Computed values

r2SCAN gives CsPbCl3 (I4/mcm) (remark: doubtful: it includes the strain energy of another functional's geometry) a formation energy of -1.78 eV/atom.
PBEsol gives ScRh$_6$C$_2$Se$_2$ (Pm, No. 6) (+1% (010) biaxial strain) a volume of 14.1 Å³/atom.